DFT results

r2SCAN predicts that HfIr$_2$ [C2/m] has an average interband contribution to Im(ε) in the 800–2500 nm range of 35.
r2SCAN gives Rb$_3$Zn$_2$F$_8$ [R-3m] a m(Zn) of 0.12 μ_B.